Simulation summary

PBEsol ΔSCF on r²SCAN+rVV10 geometries run on adsorbate-free Ge(100) with buckled Ge-Ge dimers in a p(2×2) arrangement, surface Ge atom (bonded to 2 Ge, and to C of the adsorbate; 0.6 Å below the adsorbate-free surface's top heavy atom) beside reacted CH2 (inserted into a surface Ge-Ge bond), coverage 0.78 per nm² (remark: a 3p hole stands in for the 3d one; other products may be lower; less sure, as electrons probably drifted into a level that the hole pulls down) finished: core-level Ge 3d5/2 binding energy (from the vacuum level of the adsorbate-free surface, calibrated to one measured line) = 34.08 eV, core-level Ge 3d5/2 binding-energy shift (relative to the substrate's own line) = 0.26 eV